trigonal LiRbGeF$_6$ (P312, No. 149); r²SCANh; computed band-gap energy 8.39 eV
tetragonal GaNi$_3$ (I4/mmm, No. 139); HSE; bulk modulus 195 GPa